## LiCo2Ge (Fm-3m)
PBE results
density ρ: 7.46 g/cm3
formation energy with respect to competing phases: -5 meV per atom
cohesive energy (E_coh): 4.05 eV/atom
D(E_F): 0.46 per eV per atom

## NaCaP (Pnma)
HSE06 results
theoretical minimum direct energy gap: 2.34 eV

## NaSrPtAs (Pnma)
PBE results
V/N: 23.5 Å3/atom

## MgNiPt2B (P-62m)
r2SCAN results
elastic shear modulus: 37 GPa
Young's modulus: 103 GPa